Computed values

compound & space group & system & method & average DOS within approximately ±0.4 eV of the Fermi level [states/eV per atom] \\
\hline
NiPtCd2Al8 & P2/m & - & DFT-LDA & 0.311 \\
TaSi$_3$C$_4$ & P3m1 & under uniaxial strain of -3% in the [11-20] direction & GFN1-xTB (tight binding) & 0.273 \\